When rutile TiO2 (P42/mnm) (+2.25% shear strain between [100] and [001]) is calculated with GFN1-xTB (tight binding), the electron effective mass is 1.15 mₑ. When unstrained TiO2 (anatase, I41/amd) is measured, the electron mass is 1 m_e (single crystal).
When hexagonal ScFe6Ge6 (P6/mmm) (ferromagnetic) is calculated with GGA-PBE, the E_form is -0.3 eV per atom.